Calculated properties

tungsten phosphide (WP) [P-6m2, #187]
functional: PET-OMAD-S (machine-learned potential)
elastic tensor component C44: 188.4 GPa

B4SbAs2P [P-42m]
functional: PET-OMat-S (machine-learned potential)
elastic tensor component C44: 123.8 GPa
νH: 0.158
Vickers hardness (empirical model): 16.32 GPa
speed of sound (longitudinal, polycrystalline): 7.314 km s⁻¹
vt (polycrystal): 4.661 km s⁻¹
θD^el: 626.5 K

LiAuTa2O6 (lithium gold tantalum oxide) [R3, #146]
functional: SevenNet-l3i5 (machine-learned potential)
elastic tensor component C44: 47.39 GPa
νH: 0.307
speed of sound (longitudinal, polycrystalline): 4.533 km s⁻¹
vt (polycrystal): 2.392 km s⁻¹
θD^el: 347.8 K

Fe5B2Sn [I4/mcm, #140]
functional: PET-OMat-S (machine-learned potential)
elastic tensor component C44: 98.43 GPa
νH: 0.290
speed of sound (longitudinal, polycrystalline): 5.725 km s⁻¹
vt (polycrystal): 3.115 km s⁻¹
θD^el: 459.5 K

TaNbRu2 [P4/mmm]
functional: PET-MAD-S 1.6 (machine-learned potential)
remark: doubtful: it relaxed to a cell whose proportions differ from the given one's by over 8%
elastic tensor component C44: 69.23 GPa

Li2TaSbO6 [P4/m, #83]
functional: PET-OMAD-S (machine-learned potential)
elastic tensor component C44: 68.77 GPa

intermetallic Ti2NbRu3 [P4/mmm, #123]
functional: MACE-MPA-0 (machine-learned potential)
elastic tensor component C44: 59.98 GPa
νH: 0.352
speed of sound (longitudinal, polycrystalline): 5.885 km s⁻¹
vt (polycrystal): 2.813 km s⁻¹
θD^el: 381.6 K

Y3AlN4 (yttrium aluminum nitride) [P3m1, #156], on the lattice of In3AlN4
functional: PET-OMAD-S (machine-learned potential)
elastic tensor component C44: 16.10 GPa
νH: 0.442
speed of sound (longitudinal, polycrystalline): 6.543 km s⁻¹
vt (polycrystal): 2.110 km s⁻¹
θD^el: 295.1 K